* tetragonal InO₈P₂Sc in I-4m2, No. 119, absolute temperature 300 K: DFT-r2SCAN κ_L,a 8.8 W/(m K), lattice thermal conductivity along the b axis 8.8 W/(m K), κ_L,c 11 W/(m K)
* monoclinic CaLa₂O₆Pd in P2₁/c, No. 14, absolute temperature 600 K: DFT-r2SCAN cubic anharmonic force as a percentage of the harmonic force at classical thermal displacements 21, % of heat-carrying phonon scattering from 4ph processes 17, percentage of lattice thermal conductivity from wave-like tunnelling 29